1. Co3Ga3O8 [R-3m]: GLLB-SC theoretical excess of the least direct gap over the band gap in GLLB-SC 0.00 eV
2. WBSe3 [P-3m1]: GLLB-SC theoretical excess of the least direct gap over the band gap in GLLB-SC 0.26 eV